| compound | space group | case | functional | remark | result |
|---|---|---|---|---|---|
| baddeleyite (ZrO2) | - | pair made of Nb substituting for Zr and an O vacancy defect, charge +2, spin 1/2, on the O site with 3 Zr at a mean 2.09 Å, about C1 symmetry, nucleus: O with 1 Nb at 2.00 Å and 3 Zr at 2.19 to 2.32 Å, 2.0 Å from the atom with the most spin | hybrid DFT (HSE06) | - | l = 1 component of the spin population in the atom's PAW sphere 0.010 electrons |
| bixbyite In2O3 | - | pair made of Ga substituting for In and N substituting for O, charge +3, spin 1, on the In site with 6 O at a mean 2.19 Å, about C1 symmetry, nucleus: N with 1 O at 1.25 Å and 1 Ga at 2.06 Å, part of the defect and with the most spin | hybrid DFT (HSE06) | the ground state is unsure | l = 1 component of the spin population in the atom's PAW sphere 0.767 electrons |
| Si2N2O | Cmc21, No. 36 | pair made of C substituting for N and C substituting for N, charge -1, spin 1/2, about C1 symmetry, nucleus: O with 2 Si at 1.61 to 1.63 Å, 2.79 Å from the atom with the most spin | hybrid DFT (HSE06) | - | l = 1 component of the spin population in the atom's PAW sphere 0.009 electrons |
| AlN | - | pair made of Mg substituting for Al and Sc substituting for Al, charge 0, spin 1/2, about Cs symmetry, nucleus: N with 4 Al at 1.89 Å, 2.9 Å from the atom with the most spin, mean of 2 alike | hybrid DFT (HSE06) | - | l = 1 component of the spin population in the atom's PAW sphere 0.041 electrons |
| baddeleyite-type HfO2 | - | pair made of Sn substituting for Hf and interstitial O, charge +1, spin 1/2, about C1 symmetry, nucleus: O with 1 Sn at 2.05 Å and 2 Hf at 2.07 to 2.15 Å, 3.3 Å from the atom with the most spin | hybrid DFT (HSE06) | - | l = 1 component of the spin population in the atom's PAW sphere 0.010 electrons |
| α-Al2O3 | - | pair made of Ca substituting for Al and H at an interstitial site, charge +1, spin 1/2, about C1 symmetry, nucleus: O with 3 Al at 1.85 to 1.94 Å, 1 Ca at 2.08 Å and 1 O at 2.10 Å, 2.1 Å from the atom with the most spin | hybrid DFT (HSE06) | - | l = 1 component of the spin population in the atom's PAW sphere 0.325 electrons |
| HfZrO4 | Pc | Au on Hf's site, polar orthorhombic phase, Hf and Zr in alternate (001) planes, charge -2, spin 1/2, about C1 symmetry, nucleus: O with 1 Zr at 2.07 Å, 1 Hf at 2.08 Å and 1 Au at 2.09 Å, 2.09 Å from the atom with the most spin | hybrid DFT (HSE06) | - | l = 1 component of the spin population in the atom's PAW sphere 0.086 electrons |
| ZnO | - | pair made of Cu substituting for Zn and N substituting for O, charge +3, spin 1/2, about Cs symmetry, nucleus: O with 1 Cu at 1.81 Å and 3 Zn at 1.96 to 2.02 Å, 2.84 Å from the atom with the most spin, mean of 2 alike | hybrid DFT (HSE06) | may be spin-contaminated | l = 1 component of the spin population in the atom's PAW sphere -0.039 electrons |
| GaN | - | pair made of Ge substituting for Ga and Li substituting for Ga, charge 0, spin 1/2, about Cs symmetry, nucleus: Li with 3 N at 1.95 to 2.01 Å, part of the defect, 2.43 Å from the atom with the most spin | hybrid DFT (HSE06) | - | l = 1 component of the spin population in the atom's PAW sphere 0.002 electrons |
| cubic Y2O3 | Ia-3 | Ca on Y's site next to Zr on Y's site, charge +1, spin 1/2, on the Y site with 6 O at a mean 2.28 Å and the Y site with 6 O at a mean 2.28 Å, about C1 symmetry, nucleus: O with 4 Y at 2.22 to 2.37 Å, 2.98 Å from the atom with the most spin | hybrid DFT (HSE06) | - | l = 1 component of the spin population in the atom's PAW sphere 0.039 electrons |
| beta-Si3N4 | P63/m, No. 176 | Ag at an interstitial site, charge -2, spin 1/2, about Cs symmetry, nucleus: N with 4 Si at 1.75 to 1.93 Å, 1.92 Å from the atom with the most spin | hybrid DFT (HSE06) | this charge is never the stable one | l = 1 component of the spin population in the atom's PAW sphere 0.051 electrons |
| beta-Ga2O3 | C2/m | C on O's site next to interstitial Li, charge 0, spin 1/2, on the O site with 4 Ga at a mean 2.01 Å, about C1 symmetry, nucleus: O with 3 Ga at 1.84 to 1.96 Å, 3.03 Å from the atom with the most spin | hybrid DFT (HSE06) | this charge is never the stable one | l = 1 component of the spin population in the atom's PAW sphere 0.021 electrons |
| α-quartz SiO2 | P3221 | Bi on Si's site, charge 0, spin 1/2, about C1 symmetry, nucleus: O with 1 Si at 1.62 Å and 1 Bi at 2.07 Å, 3.94 Å from the atom with the most spin | hybrid DFT (HSE06) | - | l = 1 component of the spin population in the atom's PAW sphere 0.218 electrons |
| anatase TiO2 | I41/amd | F on O's site next to N on O's site, charge +1, spin 1/2, about Cs symmetry, nucleus: Ti with 4 O at 1.85 to 1.93 Å, 1 N at 2.00 Å and 1 F at 2.26 Å, 2.0 Å from the atom with the most spin | hybrid DFT (HSE06) | this charge is never the stable one | l = 1 component of the spin population in the atom's PAW sphere -0.002 electrons; d-orbital spin population in the atom's PAW sphere -0.023 electrons |
| rutile GeO2 | P42/mnm, No. 136 | Zn substituting for Ge, charge +1, spin 3/2, about C2h symmetry, nucleus: O with 3 Ge at 1.87 to 1.92 Å, 2.54 Å from the atom with the most spin, mean of 4 alike | hybrid DFT (HSE06) | - | l = 1 component of the spin population in the atom's PAW sphere 0.029 electrons |
| hexagonal BN | - | pair made of Al substituting for B and a N-on-B antisite, at the measured lattice, charge -1, spin 1/2, about C1 symmetry, nucleus: N with 3 B at 1.43 to 1.48 Å, 1.48 Å from the atom with the most spin, the higher in isotropic coupling's size of 2 such | hybrid DFT (HSE06) | this charge is never the stable one; a lower, rearranged state exists | l = 1 component of the spin population in the atom's PAW sphere 0.022 electrons |